Computed values

hexagonal La2O3 (P-3m1), N on O's site next to Zr on La's site, charge +3, spin 1/2, on the O site with 4 La at a mean 2.39 Å, about C1 symmetry, nucleus: La with 7 O at 2.31 to 2.94 Å and 1 N at 2.70 Å, 2.7 Å from the atom with the most spin by PBEsol on HSE06 geometries (remark: the isotropic part lacks core polarization) → A_iso(¹³⁹La) 27.1 MHz, axial component T of the ¹³⁹La A-tensor (A∥ = a_iso + 2T) 14.3 MHz
monoclinic HfO2 (P21/c, no. 14), complex formed by substitutional sulfur on the oxygen site and substitutional lanthanum on the hafnium site (SO–LaHf), charge 0, spin 1/2, on the O site with 3 Hf at a mean 2.08 Å, about C1 symmetry, nucleus: La with 6 O at 2.24 to 2.45 Å and 1 S at 2.94 Å, part of the defect, 2.94 Å from the atom with the most spin by HSE06 (remark: this charge is never the stable one; the isotropic part lacks core polarization) → A_iso(¹³⁹La) 48.6 MHz, axial component T of the ¹³⁹La A-tensor (A∥ = a_iso + 2T) 16.2 MHz